DFT results

MoZrTiSe6 (Cm) by DFT (PBEsol) => density of states within about 0.2 eV of the Fermi energy 0.597 states/eV per atom